DFT results

With GGA-PBEsol, we obtain for the band of the Si-O stretch of O bonded to Hf and Si (mixed with the Hf-O stretch of O bonded to Hf and Si; one mode per cell) at the reacting site after the step O-HfBr3* + H2O → O-HfBr2(OH)* + HBr (earlier: HfBr4 binds at O-H and loses Br as HBr) on α-cristobalite SiO2(101) with a single-silanol density of 4.9 nm⁻² (1.6 nm² cell) (remark: not checked against measurements; the product may have lower forms) an integrated IR absorption intensity per cell, polarised along the surface normal of 400 km/mol.